Computed values

| Compound | Space group | System | Theory | Result |
|---|---|---|---|---|
| CsCuSSiTe<sub>2</sub> | C222<sub>1</sub>, no. 20 | - | r2SCAN+rVV10 | bulk modulus 17 GPa |
| BC<sub>7</sub>Cs | P6<sub>3</sub>/mmc, no. 194 | - | DFT (PBEsol) | formation energy -0.1 eV per atom |
| Al<sub>8</sub>Ga<sub>5</sub>Li<sub>3</sub>MgN<sub>16</sub>Sr<sub>3</sub> | P1, no. 1 | neutral gallium-site vacancy (V<sub>Ga</sub>) | r2SCAN meta-GGA | change of the net moment by a vacancy 1 μB |
| Sr2La2Mg2TaSbO12 | P21 | - | DD-RSH-CAM with spin-orbit coupling | calculated band gap 7.4 eV |
| ReSTe | F-43m, no. 216 | - | r2SCAN+rVV10 | net magnetic moment 0.0 μB per atom |
| PbTiSnO6 | Pca21 | - | r2SCAN+rVV10 | volume 12 Å³ per atom |
| MnO<sub>12</sub>Sr<sub>4</sub>Ti<sub>3</sub> | Im-3m, no. 229 | - | r2SCAN+U | shear modulus 124 GPa; Young's modulus 306 GPa |
| ordered Mg<sub>2.75</sub>Zn<sub>0.25</sub>PN | P1, no. 1 | - | r2SCAN meta-GGA | volume 14 Å³ per atom |
| Ba<sub>8</sub>Si<sub>2</sub>Te<sub>7</sub> | P2/c, no. 13 | - | r2SCAN+rVV10 | density 4.75 g/cm³; energy above competing phases 48 meV/atom; cohesive energy 4.41 eV/atom |
| AsMoO<sub>5</sub> | P4/n, no. 85 | - | r2SCAN+U | net magnetic moment 0.0 μB per atom |
| CrSi<sub>6</sub>Ti<sub>2</sub> | C222, no. 21 | - | r2SCAN meta-GGA | volume 13 Å³ per atom |
| Fe<sub>14</sub>In<sub>4</sub>Mn<sub>4</sub>Sc<sub>3</sub>Sn<sub>14</sub> | Amm2, no. 38 | - | r2SCAN meta-GGA | largest atomic moment 3.39 μB; magnetisation 0.00 T; size of the spin polarisation at Fermi level 0.00 %; lead of parallel spins over the best other order -8 meV per magnetic atom |